Computed values

r2SCAN+rVV10 gives amorphous Ge36Se36Te28 (remark: a learned potential made the glass) a gravimetric density of 4.856 g/cm^3, a modulus of elasticity of 22.4 GPa, a mean coordination number ⟨r⟩ of 2.75, an average bond length d_avg of 2.506 Å and a formation energy of -0.0924 eV per atom.

r2SCAN with HSE06's shift gives melt-quenched amorphous 76.5SiO₂–23.5B₂O₃ (mol%) (remark: a learned potential made the glass) a computed Tauc gap of 8.31 eV and a refractive index at a wavelength of 633 nm of 1.464.

r2SCAN with HSE06's shift gives melt-quenched amorphous Si₀.₈₄Al₀.₁₆O₀.₆₀₈N₀.₈₇₅ (remark: a learned potential made the glass) a computed Tauc gap of 5.15 eV and a refractive index at a wavelength of 633 nm of 1.849.

r2SCAN with HSE06's shift predicts that melt-quenched amorphous As₃₁Se₅₂Te₁₇ (remark: a learned potential made the glass; this method failed a lab check: Tauc gap, between like materials) has a computed Tauc gap of 1.13 eV.

r2SCAN with HSE06's shift gives melt-quenched amorphous 46In₂O₃–26.3GeO₂–20.4ZnO–7.3SnO₂ (mol%) (remark: a learned potential made the glass) a refractive index at a wavelength of 633 nm of 2.057.

r²SCAN predicts that a-Fe₄₃Co₄₀B₁₇ (remark: a learned potential made the glass) has a gravimetric density of 7.878 g/cm^3, a mean coordination number ⟨r⟩ of 12.4, an average bond length d_avg of 2.462 Å and a formation energy of 0.0133 eV per atom.

r2SCAN+rVV10 predicts that melt-quenched amorphous 46Ta₂O₅–31Bi₂O₃–23GeO₂ (mol%) (remark: a learned potential made the glass) has a gravimetric density of 7.633 g/cm^3, a modulus of elasticity of 71.5 GPa, a mean cationic coordination number ⟨CN⟩ of 5.52, an average bond length d_avg of 2.083 Å and a formation energy of -2.41 eV per atom.

r2SCAN+rVV10 gives melt-quenched amorphous 80SnO₂–20MgO (mol%) (remark: a learned potential made the glass) a gravimetric density of 6.049 g/cm^3, a modulus of elasticity of 122 GPa, a mean cationic coordination number ⟨CN⟩ of 5.67, an average bond length d_avg of 2.059 Å and a formation energy of -1.92 eV per atom.

r2SCAN with HSE06's shift gives amorphous Si50La34Al16 oxide (remark: a learned potential made the glass) a refractive index at a wavelength of 633 nm of 1.719.

r2SCAN with HSE06's shift gives melt-quenched amorphous 49.7SnO₂–10.5In₂O₃–19.9SiO₂–19.9WO₃ (mol%) (remark: a learned potential made the glass) a computed Tauc gap of 3.77 eV and a refractive index at a wavelength of 633 nm of 1.953.

r2SCAN+rVV10 gives amorphous Zn27Nb26Ta25Zr22 oxide (remark: a learned potential made the glass) a gravimetric density of 5.858 g/cm^3, a modulus of elasticity of 90.2 GPa, a mean cationic coordination number ⟨CN⟩ of 5.48, an average bond length d_avg of 2.012 Å and a formation energy of -2.85 eV per atom.

r²SCAN gives melt-quenched amorphous 68.1ZnO–23.8SnO₂–8.1In₂O₃ (mol%) (remark: a learned potential made the glass) a low-frequency dielectric constant of 13.3.

r²SCAN gives a-Ca₅₄Ti₂₁Zr₁₈Ni₇ (remark: a learned potential made the glass) a gravimetric density of 2.770 g/cm^3, a mean coordination number ⟨r⟩ of 12.0, an average bond length d_avg of 3.471 Å and a formation energy of 0.157 eV per atom.

r²SCAN gives a-Co₆₀B₂₀Ta₁₁Fe₉ (remark: a learned potential made the glass) a gravimetric density of 9.825 g/cm^3, a mean coordination number ⟨r⟩ of 12.1, an average bond length d_avg of 2.461 Å and a formation energy of -0.0241 eV per atom.

r2SCAN+rVV10 gives amorphous In62Al24Sn14 oxide (remark: a learned potential made the glass) a gravimetric density of 6.094 g/cm^3, a modulus of elasticity of 114 GPa, a mean cationic coordination number ⟨CN⟩ of 5.39, an average bond length d_avg of 2.070 Å and a formation energy of -2.12 eV per atom.

r2SCAN with HSE06's shift gives amorphous Nb49Ge23La16Ti12 oxide (remark: a learned potential made the glass) a computed Tauc gap of 4.41 eV and a refractive index at a wavelength of 633 nm of 2.076.

HSE predicts that melt-quenched amorphous As₃₉Sb₂₀Se₂₄.₆Te₁₆.₄ (remark: a learned potential made the glass) has a computed gap without tail states of 1.60 eV.

HSE gives melt-quenched amorphous 78SiO₂–22Al₂O₃ (mol%) (remark: a learned potential made the glass) a computed E_gap (incl. tail states) of 5.85 eV.

r2SCAN with HSE06's shift gives melt-quenched amorphous Ge₄₂S₃₀Se₂₈ (remark: a learned potential made the glass; this method failed a lab check: Tauc gap, between like materials) a computed Tauc gap of 1.53 eV.

r2SCAN with HSE06's shift gives melt-quenched amorphous Hf₀.₇₂Si₀.₁₉Zr₀.₀₉O₀.₈N₀.₈ (remark: a learned potential made the glass) a computed Tauc gap of 3.46 eV and a refractive index at a wavelength of 633 nm of 2.379.

r²SCAN predicts that melt-quenched amorphous 39.7Ta₂O₅–41.3ZrO₂–19La₂O₃ (mol%) (remark: a learned potential made the glass) has a low-frequency dielectric constant of 21.5.

r2SCAN with HSE06's shift gives melt-quenched amorphous 48.9SiO₂–23.7Nb₂O₅–20.1Ta₂O₅–7.2PbO (mol%) (remark: a learned potential made the glass) a computed Tauc gap of 4.53 eV and a refractive index at a wavelength of 633 nm of 1.899.

r²SCAN predicts that melt-quenched amorphous 61.1TiO₂–21.8HfO₂–13.5SrO–3.6Ta₂O₅ (mol%) (remark: a learned potential made the glass) has a low-frequency dielectric constant of 20.9.

r2SCAN+rVV10 gives melt-quenched amorphous 95.8HfO₂–4.2Lu₂O₃ (mol%) (remark: a learned potential made the glass) a gravimetric density of 9.472 g/cm^3, a modulus of elasticity of 146 GPa, a mean cationic coordination number ⟨CN⟩ of 6.40, an average bond length d_avg of 2.117 Å and a formation energy of -3.73 eV per atom.